At the r2SCAN+rVV10 level, Hg4AsI5 in Cmce, No. 64 shows a net spin moment of 0.00 μB/atom. According to DFT-HSE06, BaZnSn2S6 in P1, No. 1 has a calculated band-gap energy of 2.85 eV.